Simulation summary

Compound & Space group & Case & Theory & out-of-plane strain ε$_{⊥}$ for the (10$\bar{1}$0) orientation [%] \\
\hline
scandium indium sulfide ScIn$_{3}$S$_{6}$ & R$\bar{3}$ & +0.5% biaxial strain parallel to (10$\bar{1}$0) & r²SCAN & -0.478 \\
In3GaAsSb3 & R3m & +1.6% biaxial strain in the (10-10) plane & GGA-PBEsol & -1.228 \\